Simulation summary

Formula & Symmetry & System & Method & Result \\
\hline
Ti3MoRh2 & P4/mmm & - & r2SCAN+rVV10 & electronic DOS in a window of about ±0.2 eV centered on the Fermi energy 0.628 states/eV per atom \\
CdCaTe2 & P4/mmm & - & vdW-DF3-opt1 & electronic DOS in a window of about ±0.2 eV centered on the Fermi energy 0.303 states/eV per atom; average vF 3.726 10⁵ m/s; Voigt–Reuss–Hill shear modulus 21.75 GPa; E_Hill 56.41 GPa; C11 75.64 GPa; C12 39.61 GPa \\
KHf2N3 & P-3m1 & - & PET-OMAD-S (machine-learned potential) & softest optical mode frequency at q = 0 (negative if unstable) 67.00 cm^-1 \\
Ba4SSe3 & R-3m & - & DFT-r2SCAN & CBM effective mass 0.43 m0 \\
Cs2Cd2SPo2 & C2/m & - & DFT-r2SCAN & softest optical mode frequency at q = 0 (negative if unstable) 33.51 cm^-1 \\
CaSn2Sb & P4/mmm & - & MS-B86bl & electronic DOS in a window of about ±0.2 eV centered on the Fermi energy 0.512 states/eV per atom \\
TiIn & P4/mmm & - & DFT-r2SCAN & calculated E_gap 0.00 eV \\
barium fluorotitanate (BaTiF6) & R-3m & -1.2% [11-20] uniaxial strain & DFT-r2SCAN & strain energy 0.549 meV atom⁻¹; uniaxial stress σ (positive in tension) -1.038 GPa \\